{"formula": "pristine (100) surface of TiN", "case": "reaction [C6H5N]H* + AlHMe2 → [C6H5N]AlHMe* + CH4 (AlHMe2 = hydridodimethylaluminium) at a full inhibitor layer of aniline (bound by aniline → C6H6N* + ½ H2; 4.5 per nm²), 1.78 nm² cell, gas at 10 Pa", "xc": "transition-state theory on r2SCAN+rVV10", "remark": "not checked against measurements; from a constrained structure, not a true saddle; the top may be a constrained point on the way into the layer; with estimated vibrations", "Arrhenius parameter E_a for the rate constant from the adsorbed state at 250 °C [eV]": 1.07, "log10 A (s⁻¹), reaction from the adsorbed state, 250 °C": 13.5, "log10(k/s⁻¹) from the adsorbed state at 250 °C": 3.1, "common logarithm of the rate coefficient for the reverse process (per second) at 250 °C": -3.5, "base-10 logarithm of the reactive sticking coefficient, 250 °C": -10.9}